First-principles data

When the Va(Hf)-Oᵢ associate in Hf₂Si (space group I4/mcm) is calculated with DFT-r2SCAN (remark: not checked against measurements), the E_f − E_f,min for O sites, Hf-rich limit bounded by zero native defect formation energy is 4.61 eV, the E_f − E_f,min for O sites, Si-rich limit bounded by zero native defect formation energy is 2.39 eV and the formation energy above that of the most favorable O site, for chemical potentials at the middle of their allowed range is 3.50 eV.
We ran DFT-PBEsol on the Va(Al)-Oᵢ associate in Al₅W (space group P6₃22) (vacancy on the 2b Al site, in a hole beside the vacant site) (remark: not checked against measurements) and found that its E_f − E_f,min for O sites, Al-rich limit bounded by zero native defect formation energy is 1.77 eV, its E_f − E_f,min for O sites, W-rich limit bounded by zero native defect formation energy is 1.28 eV and its formation energy above that of the most favorable O site, for chemical potentials at the middle of their allowed range is 1.52 eV.
We ran DFT-r2SCAN on the Va(Zr)-Oᵢ associate in Al₃Zr (space group I4/mmm) (D0_23 structure) (remark: not checked against measurements) and found that its E_f − E_f,min for O sites, Al-rich limit bounded by zero native defect formation energy is 0.00 eV, its E_f − E_f,min for O sites, Zr-rich limit bounded by zero native defect formation energy is 2.03 eV and its formation energy above that of the most favorable O site, for chemical potentials at the middle of their allowed range is 0.62 eV.